DFT results

a free-standing (011) film of 8 cation layers cut from polar orthorhombic (Pca21) HfO2, polar axis c, with 3 HCl taken up on each face per 37 Å² cell by r2SCAN+rVV10 (remark: not checked against measurements) => energy of the uncleaved crystal above the bulk monoclinic phase (space group P21/c) 44.8 meV per cation
Pca2_1 Hf0.5Zr0.5O2 (011) slab in vacuum (8 cation layers), [001] polar axis, Hf and Zr on alternating atomic planes, HF adsorbed on both surfaces at 1 per 37 Å² each by r2SCAN+rVV10 (remark: not checked against measurements) => energy of the uncleaved crystal above the bulk monoclinic phase (space group P21/c) 38.7 meV per cation
freestanding (111)-oriented film of cubic ZrO2 (P-43m, 2 cation layers thick), nothing adsorbed on either face by LDA on r2SCAN+rVV10 geometries (remark: not checked against measurements) => energy of the uncleaved crystal above the bulk monoclinic phase (space group P21/c) 65.1 meV per cation